We ran r²SCAN on RuIr$_{3}$ (space group #187) and found that its density of electronic states g(E) within roughly 0.4 eV on either side of the Fermi level is 0.993 states/eV per atom.
When the PtPdSi$_{2}$ (010) surface (space group #26) (d$_{slab}$ = 18.0 Å) is calculated with LDA, the vacuum work function is 4.9 eV.
We ran r²SCAN on the (11-20) surface of ZnSiO3 (space group R3m) (11.0 Å film) and found that its ionization potential is 7.1 eV.
We ran r²SCAN on a Na substitutional on Ba ($\mathrm{Na_{Ba}}$) in scheelite-type BaMoO$_{4}$ (on 1 of 4 sublattice sites) and found that its unit cell dimension a is 5.591 Å, its length of lattice vector c is 12.47 Å, its ⟨d$_{NN}$⟩ (dopant site, 8-fold coordination) is 2.705 Å and its relative variation of the volume per atom is -3.119 %.
We ran PBEsol on a neutral vacant As site ($\mathrm{Va_{As}}$) in Ca$_{2}$MgPAs (space group #36) (simulation box of 30 atoms) (remark: doubtful) and found that its net spin magnetization integrated over the cell is 0.489 μ_B and its maximum spin magnetic moment on a single atom is 0.029 μ_B.
We ran PBEsol on the (100) surface of MgPtPd4 (space group Cmmm) (7.8 Å film) and found that its calculated bandgap energy is 0.0 eV.
When Ag$_{7}$AuGe$_{2}$Sb (space group #8) is calculated with r²SCAN, the Debye temperature derived from elastic moduli is 159.1 K.
When a C substitutional on N ($\mathrm{C_{N}}$) (site 1 of 2) in Al$_{4}$N$_{3}$P (space group #36) (on 1 of 18 sublattice sites) is calculated with BEEF-vdW, the net spin magnetization integrated over the cell is 0.996 μ_B and the maximum spin magnetic moment on a single atom is 0.241 μ_B.
When TiGa$_{2}$F$_{8}$ (space group #12) is calculated with PBEsol, the m$_{h}$* (harmonic average over directions) is 1.115 m₀, the G$_{VRH}$ is 22.53 GPa, the Young's modulus (Voigt–Reuss–Hill average) is 59.11 GPa, the Poisson's ratio ν$_{H}$ in the Hill approximation is 0.312 and the longitudinal acoustic velocity (polycrystalline average) is 4.659 km/s.
We ran HISS on the Y$_{6}$MnSn$_{2}$ (10$\bar{1}$0) surface (space group #189) (d$_{slab}$ = 20.9 Å) (remark: doubtful: it includes the strain energy of another functional's geometry) and found that its surface energy per unit area is 1.1 J/m^2.
We ran HSEsol on the (110) surface of CsTiSeS2 (space group P-1) (13.7 Å film) and found that its calculated minimum direct band gap is 1.117 eV.
When RbLiGeF6 (space group P312) is calculated with r2SCAN+D3(BJ), the ΔE$_{f}$ is -3.0 eV/atom.
We ran TASK on InAlO$_{3}$ (space group #36) and found that its m$_{h}$* (harmonic average over directions) is 1.811 m₀ and its median optical transition energy is 12.53 eV.
When Cr substituting for Mg (6-fold site) in Mg3Nb6O11 (space group P-3m1) (1 in 6) is calculated with vdW-DF2, the maximum spin magnetic moment on a single atom is 2.434 μ_B.
We ran PBEsol on Ca$_{6}$Sn$_{2}$NF (space group #225) and found that its strong-absorption onset (α = 10 μm⁻¹) is 0.936 eV, its reflectance at 589 nm is 40.80 %, its refractive index at 589 nm is 3.515, its optical constant k at λ = 589 nm is 1.834, its refractive index at 193 nm is 0.713 and its optical constant k at λ = 193 nm is 1.417.
We ran LDA on a Fe substitutional on Mo ($\mathrm{Fe_{Mo}}$) (site 1 of 2) in ordered W$_{0.5}$Mo$_{0.5}$Se$_{0.5}$Te$_{1.5}$ (space group #156) (on 1 of 6 sublattice sites) (remark: doubtful: the moment doesn't fit the electron count, so bands are partly filled on this k-mesh) and found that its calculated E$_{gap}$ (HOMO-LUMO) is 0.000 eV.
When the LaMnSbO$_{6}$ (11$\bar{2}$0) surface (space group #149) (d$_{slab}$ = 10.2 Å) is calculated with TASK, the ionization potential is 6.2 eV.
We ran PET-OMAD-S (machine-learned potential) on a neutral Mo vacancy in Nb2MoRu (space group P4/mmm) (32-atom cell, from the pure elements) and found that its formation energy E$_{f}$ is 2.2 eV.
We ran OFR2 on TiS (space group #187) and found that its density of electronic states g(E) within roughly 0.4 eV on either side of the Fermi level is 0.299 states/eV per atom.
When Sr$_{4}$Li$_{3}$AgTe$_{4}$F$_{4}$ (space group #121) is calculated with r²SCAN, the volume is 22 Å³ per atom.
We ran PBEsol on Ga$_{7}$P$_{2}$Sb$_{5}$ (space group #8) and found that its calculated E$_{gap}$ (HOMO-LUMO) is 0.000 eV.
When the ordered CaGa$_{1.5}$Al$_{0.5}$ (010) surface (space group #8) (d$_{slab}$ = 9.0 Å) is calculated with HSE06, the calculated bandgap energy is 0.0 eV.
We ran PBEsol on an Au substitutional on Co ($\mathrm{Au_{Co}}$) in cubic Laves phase TiCo$_{2}$ (on 1 of 16 sublattice sites) and found that its density of electronic states g(E) within roughly 0.4 eV on either side of the Fermi level is 1.408 states/eV per atom, its spin polarisation of the electronic states near the Fermi level is -6.76 % and its maximum spin magnetic moment on a single atom is 0.243 μ_B.
When the (001) surface of TaV5W6 (space group Immm) (19.6 Å film) is calculated with PBEsol, the surface energy per unit area is 3.3 J/m^2.
When the AgCuAl$_{2}$Se$_{4}$ (100) surface (space group #121) (d$_{slab}$ = 11.2 Å) is calculated with HSE06, the calculated bandgap energy is 1.4 eV.
We ran r²SCAN on SrPb$_{3}$Ge$_{2}$Se$_{8}$ (space group #5) and found that its ΔE$_{f}$ is -0.8 eV/atom.
We ran r²SCAN on the neutral Rh self-interstitial ($\mathrm{Rh_{i}}$) in Sr$_{3}$Rh$_{2}$Cu (space group #167) (24-atom cell, μ$_{i}$ = μ$_{i}$(pure element)) and found that its formation energy E$_{f}$ is 0.9 eV.
When the PtTe$_{5}$ (100) surface (space group #10) (d$_{slab}$ = 20.4 Å) is calculated with vdW-DF3-opt2, the density of electronic states g(E) within roughly 0.2 eV on either side of the Fermi level is 0.466 states/eV per atom.
We ran optB86b-vdW on a Sn substitutional on P ($\mathrm{Sn_{P}}$) (site 3 of 3) in ordered Ga$_{0.6}$Al$_{0.4}$P (space group #5) (on 1 of 15 sublattice sites) (remark: doubtful: it includes the strain energy of another functional's geometry) and found that its ΔE$_{sub}$ is 2.5 eV.
When the ZrPbO$_{4}$ (110) surface (space group #109) (d$_{slab}$ = 12.3 Å) is calculated with TASK, the ionization potential is 7.9 eV.
We ran PBEsol on the MoFe$_{4}$ (101) surface (space group #139) (d$_{slab}$ = 8.4 Å) and found that its density of electronic states g(E) within roughly 0.2 eV on either side of the Fermi level is 1.067 states/eV per atom, its spin polarisation of the electronic states near the Fermi level is -18.90 % and its maximum spin magnetic moment on a single atom is 2.786 μ_B.
When MoGeO$_{4}$ (space group #109) is calculated with PBEsol+DMFT, the largest long-lived d-shell local moment in the paramagnetic state is 1.706 μ_B and the max. instantaneous d moment is 2.149 μ_B.